Calculated properties

crystal & space group & system & functional & result & expt. \\
\hline
LaGd₃Y₄Bi₄ & C2/m & - & GGA-PBEsol & crystal density 8.695 g cm⁻³; average nearest-neighbor distance 3.139 Å; unit-cell edge length a 6.287 Å; unit-cell parameter b 17.42 Å; c-axis length 6.287 Å; ∠(a, c) of the conventional cell 90.71 deg & - \\
Ag2AlGaS2Te2 & P1 & - & r²SCAN & crystal density 5.105 g cm⁻³; average nearest-neighbor distance 2.436 Å; unit-cell edge length a 6.058 Å; unit-cell parameter b 6.063 Å; c-axis length 6.892 Å; average bond length from Al to its 2 closest atoms 2.278 Å & - \\
SrPdZn₂In & Imm2 & - & r²SCAN & crystal density 6.693 g cm⁻³; average nearest-neighbor distance 2.743 Å; unit-cell edge length a 4.359 Å; unit-cell parameter b 4.389 Å; c-axis length 11.40 Å; Pd-site bond length averaged over the 5 nearest neighbours 2.636 Å & - \\
Pb₄Te₂Br₃Cl & Cm & - & r²SCAN+rVV10 & crystal density 6.605 g cm⁻³; average nearest-neighbor distance 3.047 Å; unit-cell edge length a 19.69 Å; unit-cell parameter b 4.496 Å; c-axis length 7.785 Å; ∠(a, c) of the conventional cell 97.58 deg & - \\
B1 NaBr & - & -2% uniaxial strain along [110] & r²SCAN & crystal density 3.310 g cm⁻³; average nearest-neighbor distance 2.947 Å; shortest Na–neighbor distance in the first coordination shell 2.947 Å; distance from Na to its farthest first-shell neighbor 2.973 Å; average Poisson strain 0.472 % & unstrained NaBr (cubic, Fm-3m): density 3.2 g/cm³ (298 K) \\
Cs₄CuBr₃ & Cmmm & - & r²SCAN & crystal density 3.518 g cm⁻³; average nearest-neighbor distance 3.657 Å; unit-cell edge length a 10.40 Å; unit-cell parameter b 14.66 Å; c-axis length 5.170 Å; average bond length from Cs to its 6 closest atoms 3.666 Å & - \\
Al₃B₂Sb₅ & Imm2 & - & r²SCAN & crystal density 4.809 g cm⁻³; average nearest-neighbor distance 2.430 Å; unit-cell edge length a 4.076 Å; unit-cell parameter b 20.85 Å; c-axis length 5.780 Å; average Sb-site bond length (first coordination sphere) 2.480 Å & - \\
ScNaSSe & R3m & - & HSE & crystal density 3.097 g cm⁻³; average nearest-neighbor distance 2.645 Å; unit-cell edge length a 3.870 Å; c-axis length 22.20 Å; Na-site bond length averaged over the 4 nearest neighbours 2.834 Å & - \\
WMoVCrC2 & P4mm & - & r²SCAN & crystal density 10.20 g cm⁻³; average nearest-neighbor distance 2.065 Å; unit-cell edge length a 3.016 Å; c-axis length 7.280 Å; W-site bond length averaged over the 5 nearest neighbours 2.163 Å & - \\
CsNaS & R3̄m & - & GGA-PBEsol & crystal density 3.133 g cm⁻³; average nearest-neighbor distance 2.920 Å; unit-cell edge length a 4.925 Å; c-axis length 28.45 Å; Na-site bond length averaged over the 4 nearest neighbours 2.939 Å & - \\
Ca₃Ta₂O₈ & C2/m & - & r²SCAN & crystal density 5.337 g cm⁻³ & - \\
RbK₂ScBr₆ & R3 & - & r²SCAN & crystal density 3.019 g cm⁻³; average nearest-neighbor distance 2.855 Å; unit-cell edge length a 7.998 Å; c-axis length 20.50 Å; Sc-site bond length averaged over the 6 nearest neighbours 2.669 Å & - \\
PbCd₂Se₃ & Imm2 & - & r²SCAN & crystal density 5.759 g cm⁻³; average nearest-neighbor distance 2.698 Å; unit-cell edge length a 4.398 Å; unit-cell parameter b 13.84 Å; c-axis length 6.337 Å; average bond length from Se to its 3 closest atoms 2.691 Å & - \\
YAgSe₂ & P3m1 & - & r²SCAN & crystal density 5.584 g cm⁻³; average nearest-neighbor distance 2.677 Å; unit-cell edge length a 4.195 Å; c-axis length 6.922 Å; average Se-site bond length (first coordination sphere) 2.801 Å & YAgSe2 (orthorhombic, AgErSe2 type, P212121): density 5.79 g/cm³ (X-ray density) \\
ZrTaB4 & Immm & - & r²SCAN & crystal density 9.054 g cm⁻³; average nearest-neighbor distance 2.026 Å; unit-cell edge length a 3.130 Å; unit-cell parameter b 5.409 Å; c-axis length 6.834 Å; Ta-site bond length averaged over the 12 nearest neighbours 2.484 Å & - \\
GeTiO₄ & Cmmm & - & r²SCAN & crystal density 5.166 g cm⁻³; average nearest-neighbor distance 1.906 Å; unit-cell edge length a 6.384 Å; unit-cell parameter b 6.420 Å; c-axis length 2.894 Å; Ti-site bond length averaged over the 6 nearest neighbours 1.950 Å & - \\